DFT results

| crystal | case | theory | remark | result |
|---|---|---|---|---|
| an O vacancy near the interface of amorphous Al2O3 on bixbyite In2O3(001) | 2.5 Å into the bixbyite In2O3 from interface 2, total charge 0, reaction: the O vacancy + H2 → 2 H on its cations | HISS | one path at one site in one model; not checked against measurements | energy of the reaction-path starting point relative to the neutral site and H$_2$ at infinite separation 1.11 eV; apparent activation energy relative to the separated neutral site and gas-phase H$_2$ 1.43 eV; E$_{FS}$ relative to neutral site + H$_2$(g) -0.18 eV |
| O vacancy near the interface of SiO$_2$ on the (0001) and (000-1) faces of 4H-SiC | 5.2 Å into the amorphous SiO2 from interface 1, the Si face, (0001), of 4H-SiC against SiO2, total charge 0, reaction: Si-Si + H2 → Si-H + H-Si | r2SCAN+rVV10 | one path at one site in one model; not checked against measurements | energy of the reaction-path starting point relative to the neutral site and H$_2$ at infinite separation -0.03 eV; apparent activation energy relative to the separated neutral site and gas-phase H$_2$ 1.98 eV; E$_{FS}$ relative to neutral site + H$_2$(g) -1.27 eV |
| O vacancy in the vicinity of the a-InGaZnO$_4$/a-SiO$_2$ interface (model no. 2) | 0.5 Å into the amorphous InGaZnO4 from interface 2, total charge 0, reaction: among the atoms of the O vacancy + H2, a step that breaks In-Si, Zn-O and H-H and forms In-O, In-O, In-O, In-H, Zn-O, Zn-O and Si-H | r2SCAN meta-GGA | one path at one site in one model; not checked against measurements | energy of the reaction-path starting point relative to the neutral site and H$_2$ at infinite separation 0.35 eV; E$_{FS}$ relative to neutral site + H$_2$(g) -0.65 eV |
| regular Zn–O bond near the interface between amorphous InGaZn$_4$O$_7$ and amorphous Al$_2$O$_3$ on top of it | 0.2 Å into the amorphous Al2O3 from interface 1, total charge 0, reaction: Zn-O + H2 → Zn-H + H-O | r2SCAN meta-GGA | one path at one site in one model; not checked against measurements | energy of the reaction-path starting point relative to the neutral site and H$_2$ at infinite separation 0.62 eV; apparent activation energy relative to the separated neutral site and gas-phase H$_2$ 2.26 eV; E$_{FS}$ relative to neutral site + H$_2$(g) 1.90 eV |
| regular Hf–O bond near the interface between amorphous InGaZn$_4$O$_7$ and amorphous HfO$_2$ on top of it | 0.9 Å into the amorphous HfO2 from interface 1, total charge 0, reaction: Hf-O + H2 → Hf-H + H-O | r2SCAN+rVV10 | one path at one site in one model; the reactants have a lower arrangement; not checked against measurements | energy of the reaction-path starting point relative to the neutral site and H$_2$ at infinite separation 0.93 eV |
| near-interfacial V_O in an amorphous Al$_2$O$_3$/InGaZnO$_4$ bilayer, both layers amorphous | 1.6 Å into the amorphous InGaZnO4 from interface 2, total charge 0, reaction: the O vacancy + H2 → 2 H on its cations | HSE06 hybrid DFT | one path at one site in one model; not checked against measurements | energy of the reaction-path starting point relative to the neutral site and H$_2$ at infinite separation 0.73 eV; apparent activation energy relative to the separated neutral site and gas-phase H$_2$ 2.07 eV; E$_{FS}$ relative to neutral site + H$_2$(g) 1.09 eV |
| regular Al–O bond near the interface between amorphous In$_3$GaZn$_2$O$_8$ and amorphous Al$_2$O$_3$ on top of it | 0.1 Å into the amorphous In3GaZn2O8 from interface 1, total charge 0, reaction: Al-O + H2 → Al-H + H-O | HISS | one path at one site in one model; not checked against measurements | energy of the reaction-path starting point relative to the neutral site and H$_2$ at infinite separation 0.72 eV; apparent activation energy relative to the separated neutral site and gas-phase H$_2$ 3.00 eV; E$_{FS}$ relative to neutral site + H$_2$(g) 2.04 eV |
| near-interfacial V_O in an amorphous Al$_2$O$_3$/InGa$_3$Zn$_2$O$_8$ bilayer, both layers amorphous | 1.7 Å into the amorphous InGa3Zn2O8 from interface 2, total charge 0, reaction: the O vacancy + H2 → 2 H on its cations | HISS | one path at one site in one model; an end point may not be fully relaxed; not checked against measurements | energy of the reaction-path starting point relative to the neutral site and H$_2$ at infinite separation 0.52 eV; apparent activation energy relative to the separated neutral site and gas-phase H$_2$ 1.75 eV; E$_{FS}$ relative to neutral site + H$_2$(g) 0.29 eV |